Calculated properties

1. Ga5Sb4Bi [R3m]: PBE lattice constant a 4.434 Å, lattice constant c 54.15 Å, density 5.643 g/cm³, mean distance to the nearest neighbour 2.701 Å, shortest distance between two atoms 2.692 Å
2. In2TeSe [Cm], 2D sheet, 2 layers: HSE06@PBE computed smallest direct gap 1.496 eV
3. SnGeTe2(010) slab [Cm], 12.9 Å film: HSE06@PBE ionization potential 4.89 eV
4. hafnium zirconium nitride (HfZrN2) [P4/mmm], (110) slab, 4.6 Å film: PBEsol density of states within about 0.2 eV of the Fermi level 0.504 states/eV per atom
5. zinc-blende InSb [F-43m], (110) surface, 14.1 Å film: PBE surface energy 0.35 J/m2
6. WN [P63mc], neutral C interstitial, 36-atom cell, W-rich: PBE (remark: doubtful: it includes the strain energy of another functional's geometry) formation energy 1.62 eV
7. orthorhombic tridymite (SiO2) [C222_1], (110) slab, 4.3 Å film: WC ionization potential 8.37 eV [measured: SiO2 (amorphous): ionisation energy = 9.4 eV]
8. Ge3Si3C2 [R3m]: PW91 density of states within about 0.4 eV of the Fermi level 0.125 states/eV per atom
9. magnesium gallium aluminum oxide (Mg2Ga3AlO8) [R-3m]: SevenNet-l3i5+D3(BJ) (machine-learned potential) bulk modulus 173 GPa
10. indium gallium nitride (In2GaN3) [P3m1], Mg on the In site (site 2 of 2), 25% Mg: PBEsol+D3(BJ) (remark: doubtful) net spin moment of the cell 0.000 μB, largest spin moment on one atom 0.000 μB
11. intermetallic Li2NaPb [Fm-3m]: RPBE computed band gap 0.00 eV
12. cobalt palladium nickel silicide (CoPdNi4Si12) [Cmmm]: PBEsol volume 13.3 Å³/atom